Compound	Functional	Shortest adsorbate-to-substrate P–Mo bond distance [angstrom]	Shortest adsorbate-to-substrate H–Mo bond distance [angstrom]	Maximum P-H bond length within the adsorbate [angstrom]
PH3 adsorbed on Si-terminated Mo5Si3(110)	rev-vdW-DF2	2.37	1.87	1.57